At the LDA level, Zr replacing Hf in HfRu2FeC (hafnium ruthenium iron carbide) (space group P2/m, #10) (1 in every 6 substituted) (remark: doubtful: it includes the strain energy of another functional's geometry) shows a substitution energy of 0.21 eV.
According to HSE06, UGe3 (uranium germanide) (space group Pm-3m, #221) has a theoretical band gap of 0.00 eV. As measured, it has a band gap of 0 eV (a metal, no gap).
According to r²SCAN, La replacing vanadium in paramontroseite vanadium dioxide (1 in every 8 substituted) has a mean distance from the doped site to its 6 nearest neighbours of 2.425 Å and a change in volume per atom of 15.77 %.
At the r²SCAN level, a slab cut parallel to the (100) plane of Zr-Mo compound ZrMo4 (around 7 Å thick, {210} surface in the parent cubic setting, substitutional W on the outermost Mo sites) shows a density of states within about 0.2 eV of the Fermi level of 0.809 states/eV per atom.
At the r²SCAN level, the neutral Cl self-interstitial in rubidium copper trichloride (space group C2/c, #15) (calculated in a cell of 40 atoms) (remark: doubtful: the result may have an error that comes from the set-up or the analysis) shows a theoretical widest gap near the Fermi level of 0.591 eV.
According to HSEsol, the (001) surface of ZrPtGe (space group Pnma) (15.3 Å film) (remark: doubtful: it includes the strain energy of another functional's geometry) has a surface energy of 2.62 J/m2.
At the optB88-vdW level, Sc5Al3N8 (scandium aluminum nitride) (space group P4mm, #99) shows a theoretical widest gap near the Fermi level of 0.302 eV and a theoretical gap between filled and empty levels of 0.302 eV.
According to PBEsol, Ag2GeS3(010) surface (space group Cc, #9) (18.1 Å thick film) has an ionization energy of 5.65 eV.
According to r²SCAN, a (10-11)-oriented surface of Fe-Co compound Fe5Co2 (space group R-3m, #166) (10.1 Å thick film) has a net magnetic moment of 2.48 μB/atom.
At the rSCAN level, AlIn3N4 (aluminum indium nitride) (space group Pm-3m, #221) shows a volume of 11.7 Å³/atom.
According to r²SCAN+SOC, a (100)-oriented surface of Ta-Mo compound TaMo (space group P4/nmm, #129) (4.8 Å thick film) (remark: doubtful) has a density of states within about 0.2 eV of the Fermi level of 1.092 states/eV per atom.
According to vdW-DF, neutral antisite P on the Ga sublattice (site 2 of 4) in Ga4NP3 (space group P3m1, #156) (calculated in a cell of 32 atoms) has a theoretical gap between filled and empty levels of 0.000 eV.